First-principles data

Within HSE06 with spin-orbit coupling, LiSi2P3 in Cmc21, #36 (plane: (0 0 1), donors: 10, acceptors: 10, bias: 0.3, permittivity: 2.9) is found to have a calculated minimum direct gap minus fundamental gap of 0.23 eV and an electron density-of-states effective mass on the n side of 1.17 m_e.